Computed values

DFT (r2SCAN) run on Ti2VNi9 (space group P4/mmm) finished: ε″ (interband, 0.5 eV) = 23, ε″ (interband, 0.75 eV) = 24, ε″ (interband, 1 eV) = 33, ε″ (interband, 1.25 eV) = 46, ε″ (interband, 1.5 eV) = 50, ε″ (interband, 2 eV) = 50
r²SCAN+rVV10 run on TlCu3Te3 (space group R-3) finished: ε″ (interband, 0.5 eV) = 51, ε″ (interband, 0.75 eV) = 28, ε″ (interband, 1 eV) = 14, ε″ (interband, 1.25 eV) = 8.0, ε″ (interband, 1.5 eV) = 4.7, ε″ (interband, 2 eV) = 3.0
DFT (r2SCAN) run on Ca12Ag6Ga (space group Im-3) finished: ε″ (interband, 0.5 eV) = 112, ε″ (interband, 0.75 eV) = 59, ε″ (interband, 1 eV) = 26, ε″ (interband, 1.25 eV) = 16, ε″ (interband, 1.5 eV) = 16, ε″ (interband, 2 eV) = 11
DFT (r2SCAN) run on Al6Hf2Sc (space group P6/mmm, #191) finished: ε″ (interband, 0.5 eV) = 35, ε″ (interband, 0.75 eV) = 23, ε″ (interband, 1 eV) = 21, ε″ (interband, 1.25 eV) = 23, ε″ (interband, 1.5 eV) = 23, ε″ (interband, 2 eV) = 18
r²SCAN+U run on NbTiCaSrO6 (space group F-43m, #216) finished: ε″ (interband, 3 eV) = 0.21, ε″ (interband, 5 eV) = 3.9
DFT (r2SCAN) run on Au5Ag6Pd (space group Immm, #71) finished: ε″ (interband, 0.5 eV) = 56, ε″ (interband, 0.75 eV) = 44, ε″ (interband, 1 eV) = 19, ε″ (interband, 1.25 eV) = 9.3, ε″ (interband, 1.5 eV) = 5.6, ε″ (interband, 2 eV) = 5.8
DFT (r2SCAN) run on Au5Ag2Pd5 (space group C2/m, #12) finished: ε″ (interband, 3 eV) = 11, ε″ (interband, 5 eV) = 4.9
DFT (r2SCAN) run on BiGa2Au9 (space group P6/mmm, #191) finished: ε″ (interband, 0.5 eV) = 87, ε″ (interband, 0.75 eV) = 69, ε″ (interband, 1 eV) = 49, ε″ (interband, 1.25 eV) = 44, ε″ (interband, 1.5 eV) = 41, ε″ (interband, 2 eV) = 20
DFT (r2SCAN) run on WCo7 (space group Fm-3m) finished: ε″ (interband, 0.5 eV) = 63, ε″ (interband, 0.75 eV) = 55, ε″ (interband, 1 eV) = 62, ε″ (interband, 1.25 eV) = 57, ε″ (interband, 1.5 eV) = 53, ε″ (interband, 2 eV) = 39
DFT (r2SCAN) run on Sc2Ni3Ru (space group P63/mmc) finished: ε″ (interband, 3 eV) = 18, ε″ (interband, 5 eV) = 7.4
DFT (r2SCAN) run on Ga9ZnY2 (space group P4/mmm, #123) finished: ε″ (interband, 3 eV) = 13, ε″ (interband, 5 eV) = 4.7
DFT (r2SCAN) run on NiSr (space group Cmcm, #63) finished: ε″ (interband, 3 eV) = 9.2, ε″ (interband, 5 eV) = 2.7
r²SCAN+rVV10 run on Ag2TlAsSe4 (space group I222, #23) finished: ε″ (interband, 0.5 eV) = 0.11, ε″ (interband, 0.75 eV) = 0.24, ε″ (interband, 1 eV) = 0.78, ε″ (interband, 1.25 eV) = 1.6, ε″ (interband, 1.5 eV) = 2.7, ε″ (interband, 2 eV) = 4.8
DFT (r2SCAN) run on Ga2IrSc (space group P2_1/m, #11) finished: ε″ (interband, 3 eV) = 13, ε″ (interband, 5 eV) = 8.9
DFT (r2SCAN) run on PtIr5V2 (space group Amm2, #38) finished: ε″ (interband, 0.5 eV) = 59, ε″ (interband, 0.75 eV) = 56, ε″ (interband, 1 eV) = 42, ε″ (interband, 1.25 eV) = 41, ε″ (interband, 1.5 eV) = 47, ε″ (interband, 2 eV) = 53
r²SCAN+rVV10 run on La8CSe4S3 (space group R-3m) finished: ε″ (interband, 0.5 eV) = 57, ε″ (interband, 0.75 eV) = 36, ε″ (interband, 1 eV) = 15, ε″ (interband, 1.25 eV) = 6.2, ε″ (interband, 1.5 eV) = 3.5, ε″ (interband, 2 eV) = 2.8